Calculated properties

With PBEsol, we obtain for monoclinic Sn2Zn2As3Sb [#5] (under biaxial strain of -1.6% in the (001) plane) an average volume per atom of 26.0 Å³ per atom.

Calculations on tetragonal Ba2STe [#123] with PBEsol yield a lowest zone-center optical phonon frequency (negative if imaginary) of 41.65 cm-1.

With BEEF-vdW, we obtain for Ti3Mo2Ge3C8 [P3m1] a density of states N(E) averaged over approximately EF ± 0.4 eV of 0.355 states/eV per atom.

With PBEsol, we obtain for SrCa4CdSe6 [C2/m] a lowest zone-center optical phonon frequency (negative if imaginary) of 55.93 cm-1, a mean high-frequency relative permittivity of 6.380 and an isotropically averaged refractive index n(λ → ∞) of 2.526.

With LDA, we obtain for CsGaSe2 [C2/c] (at 2 GPa) an average volume per atom of 28.3 Å³ per atom.

Calculations on CsMgBr3 [P63/mmc] with r²SCAN yield an average volume per atom of 33.2 Å³ per atom.

With MACE-MPA-0 (machine-learned potential), we obtain for hexagonal Sn2Al3RuSc3 [#189] an elastic stiffness c44 of 60.59 GPa, a Poisson's ratio νH in the Hill approximation of 0.252, a polycrystalline longitudinal sound velocity of 5.145 km/s, a transverse elastic wave velocity in the polycrystal of 2.964 km/s and a ΘD (elastic) of 363.2 K.

With r²SCAN, we obtain for Zr3MoPt2Si3 [Amm2] a calculated density of 9.433 g/cc, a nearest-neighbor distance averaged over all atoms of 2.599 Å, a lattice parameter a of 3.821 Å, a b lattice parameter of 11.44 Å, a c lattice constant of 6.798 Å and a mean bond length between the Pt site and its 12 nearest neighbours of 2.855 Å.